Simulation summary

## Al2Sc (Fd-3m), 0.2 at.% excess Sc
PBEsol + dilute-defect thermodynamics results
remark: the same calculation in r2SCAN missed its lab check on diffusion in compounds; a lower path may exist
effective activation energy at 300 °C of diffusion by the Al interstitial, formation plus migration: 4.27 eV
effective activation energy at 300 °C of diffusion by the Sc interstitial, formation plus migration: 3.95 eV

## HfAl (Cmcm), 0.2 at.% excess Hf
RPBE + dilute-defect thermodynamics results
remark: the same calculation in r2SCAN missed its lab check on diffusion in compounds
effective activation energy at 300 °C of diffusion by the Al interstitial, formation plus migration (along b): 5.06 eV

## VAl3 (I4/mmm, No. 139), 0.2 at% V above stoichiometry, D0_22 (tI8) polymorph
RPBE + dilute-defect thermodynamics results
remark: the same calculation in r2SCAN missed its lab check on diffusion in compounds; a lower path may exist
effective activation energy at 300 °C of diffusion by the Al interstitial, formation plus migration (along c): 6.04 eV
effective activation energy at 300 °C of diffusion by the V interstitial, formation plus migration (along c): 5.71 eV